Computed values

According to RPBE, orthorhombic NiGe(010) [Pnma] (film thickness 6.9 Å) has a DOS within ~0.4 eV of E<sub>F</sub> of 0.587 states/eV per atom. According to r2SCAN meta-GGA, a neutral Va<sub>Sr</sub> center in AlSrGe [P-6m2] (calculated in a cell of 24 atoms) has a DOS within ~0.4 eV of E<sub>F</sub> of 0.276 states/eV per atom. According to DFT (PBE), Cu<sub>2</sub>ZrHfSi<sub>4</sub> [P4mm] has a DOS within ~0.4 eV of E<sub>F</sub> of 0.344 states/eV per atom. According to DFT-LDA, a S<sub>Cl</sub> center (site 6 of 6) in Sb<sub>4</sub>P<sub>3</sub>Cl<sub>3</sub> [Pm] (8.33% S doping) has a DOS within ~0.4 eV of E<sub>F</sub> of 0.181 states/eV per atom. At the DFT (PBE) level, Ta<sub>2</sub>VTi<sub>2</sub>C<sub>5</sub> [R-3m] shows a DOS within ~0.4 eV of E<sub>F</sub> of 0.333 states/eV per atom. According to DFT (PBEsol), an Al<sub>Si</sub> center (site 3 of 4) in PdPt<sub>2</sub>IrSi<sub>4</sub> [Pm] (1 of 16 replaced) has a DOS within ~0.4 eV of E<sub>F</sub> of 0.214 states/eV per atom. According to r2SCAN meta-GGA, TaScN<sub>2</sub> [P6<sub>3</sub>/mmc] has a DOS within ~0.4 eV of E<sub>F</sub> of 0.035 states/eV per atom. According to GFN1-xTB (tight binding), Si<sub>2</sub>CGe [Pmm2] has a DOS within ~0.4 eV of E<sub>F</sub> of 0.159 states/eV per atom. At the DFT (PBEsol) level, a neutral Va<sub>Li</sub> center in hexagonal antiperovskite Ba<sub>3</sub>LiN (calculated in a cell of 30 atoms) shows a DOS within ~0.4 eV of E<sub>F</sub> of 0.839 states/eV per atom. At the r2SCAN meta-GGA level, a neutral Nb-on-Ge antisite in A15 Nb3Ge [Pm-3n] (32-atom cell) shows a DOS within ~0.4 eV of E<sub>F</sub> of 0.870 states/eV per atom. According to DFT-LDA, Mo<sub>2</sub>Zr [I4<sub>1</sub>/amd] (at a (001) biaxial strain of -0.8%) has a DOS within ~0.4 eV of E<sub>F</sub> of 0.620 states/eV per atom. At the optB88-vdW level, a Bi<sub>Hf</sub> center (site 2 of 3) in TaHfCN [P1] (1 of 6 replaced) shows a DOS within ~0.4 eV of E<sub>F</sub> of 0.288 states/eV per atom.